4H-SiC (P63mc), S substituting for C (S_C), polytype 4H, site C_h, q = +2, N_def = 1E20 cm^-3, carrier scattering excluded by HSE06 (partly with r²SCAN force constants) + T-matrix and Boltzmann transport (remark: the same calculation in r2SCAN missed its lab check on dopants that give free carriers) => mean phonon-defect scattering rate from the mass change alone (2 THz) 0.037 ns⁻¹, mean phonon-defect scattering rate from the mass change alone (3 THz) 0.20 ns⁻¹, mean phonon-defect scattering rate from the mass change alone (4 THz) 0.72 ns⁻¹, mean phonon-defect scattering rate from the mass change alone (6 THz) 5.3 ns⁻¹, mean phonon-defect scattering rate from the mass change alone (8 THz) 32 ns⁻¹, mean phonon-defect scattering rate from the mass change alone (12 THz) 18 ns⁻¹